Calculations on gaseous MoH(CH3CH2O)Cp2 with ωB97X-D3(BJ) yield a molecular dipole moment of 2.63 D.
Calculations on gaseous RuO(SiCl2F)F3 with ωB97X-D3(BJ) (remark: a species has a lower, rearranged form) yield a molecular dipole moment of 2.83 D.
With ωB97M-V without VV10//ωB97X-D3(BJ), we obtain for gaseous GaCl2(NiPr2) (name: dichloro(diisopropylamido)gallium) a molecular dipole moment of 3.19 D.
With ωB97X-D3(BJ), we obtain for gaseous Nb((CH3)3CNH)((CH3)3CN)(N(CH3)2)2 a molecular dipole moment of 0.91 D.
Calculations on gaseous WO(N(CH3)2)(SiH3O)Cl2 with ωB97X-D3(BJ) yield a molecular dipole moment of 4.27 D.
With ωB97X-D3(BJ), we obtain for gaseous Ta(OH)2Br3 a molecular dipole moment of 0.76 D.
With ωB97M-V without VV10//ωB97X-D3(BJ), we obtain for gaseous S(OH)(OtBu) (name: (tert-butoxo)(hydroxo)sulfur) a molecular dipole moment of 1.12 D.
Calculations on gaseous Mo(CH3)3Cl with ωB97X-D3(BJ) yield a molecular dipole moment of 2.43 D.
Calculations on gaseous RhCl2F with ωB97X-D3(BJ) yield a molecular dipole moment of 1.62 D.
Calculations on gaseous Ir(CH3O)2F4 with ωB97X-D3(BJ) yield a molecular dipole moment of 2.69 D.
Calculations on gaseous WHCp2Br with ωB97X-D3(BJ) yield a molecular dipole moment of 5.21 D.
With ωB97X-D3(BJ), we obtain for gaseous Si(OSiH3)3(cyclo[C(CH3)CHCHCHCH]) a molecular dipole moment of 0.56 D.
With ωB97M-V without VV10//ωB97X-D3(BJ), we obtain for gaseous Cu(nacnac)(OH2) (name: aqua(N,N'-dimethyl-2,4-pentanediiminato)copper) a molecular dipole moment of 3.76 D.
Calculations on gaseous Mo(SiH2ClO)Cl4 with ωB97X-D3(BJ) yield a molecular dipole moment of 3.39 D.